Simulation summary

With HSE06 on r2SCAN geometries, we obtain for an O atom (neighbours Zn at 1.94 Å (which has 5 O), Ga at 2.00 Å (5 O), Zn at 2.05 Å (4 O), In at 2.11 Å (6 O); 2.43 Å from the defect) at interstitial H (charge -1; as H on metal; nearest metals Zn at 1.7 Å, Ga at 1.9 Å, In at 3.0 Å, In at 3.3 Å and Zn at 3.4 Å) in amorphous InGaZnO<sub>4</sub> (remark: such values missed their lab check; a learned potential made the glass; usually not the lowest form at this charge) a ¹⁷O C_Q of -2.46 MHz and an asymmetry parameter of the nuclear quadrupole interaction of 0.62.

With DFT-r2SCAN, we obtain for an O atom (bonded to 1 Ga and 2 Zn; 3.04 Å from the defect) at interstitial H (charge +1; as a hydroxyl; nearest metals Zn at 2.2 Å, Zn at 2.4 Å, Ga at 2.4 Å, Zn at 2.5 Å and Zn at 2.5 Å) in a-In–Ga–Zn–O with cation ratio In:Ga:Zn = 1:3:2 (remark: not checked against measurements; a learned potential made the glass; without the cell's charged background, about 0.2 eV higher per unit of positive charge; with the core hole its sign may differ) an initial-state O 1s core-level binding energy shift relative to the O average in the defect-free film of -0.25 eV and an initial-state ΔBE(O 1s) vs. the same atom without the defect of 0.22 eV.

Calculations on the reaction Al(Me2amd)2* + F* → Al vacancy + AlF(Me2amd)2(g) (Me2amd = N,N'-dimethylacetamidinate) at a top Al atom (originally bonded to 3 F and 3 O) on fluorinated α-Al<sub>2</sub>O<sub>3</sub>(0001) with 10.2 F/nm² (reconstructed surface, 1.37 nm² cell) with ωB97M-V//r2SCAN+rVV10 (remark: not checked against measurements; the starting site has a lower form; the surface has many rebuilt forms, and lower ones may exist) yield an energy to desorb the etch product of 6.55 eV.

Calculations on an O atom (in a molecule with no bond to the surface; bonded to H and S; donating an H bond to O) of intact adsorbed MeSO3H on (101) face of alpha-cristobalite SiO<sub>2</sub> carrying 4.9 hydroxyls per square nanometre as single silanols (surface coverage 0.61 nm⁻²) with r2SCAN ΔSCF on r2SCAN+rVV10 geometries (remark: not checked against measurements) yield a core-level O 1s binding-energy shift (relative to O bonded to H and S in gaseous MeSO3H) of -1.12 eV, an initial-state part of the O 1s shift (relative to O bonded to H and S in gaseous MeSO3H) of -0.24 eV and a final-state (screening) part of the O 1s shift (relative to O bonded to H and S in gaseous MeSO3H) of -0.88 eV.